{"compound": "CO on the bare palladium (111) surface", "system": "molecular adsorbate, areal density 0.95 nm⁻²", "method": "RPBE", "minimum C-Pd distance between adsorbate C and surface Pd [Å]": 2.07}